Simulation summary

[r2SCAN+rVV10] AgPdBr5 in P-1, #2: cell volume per atom = 26.6 Å^3/atom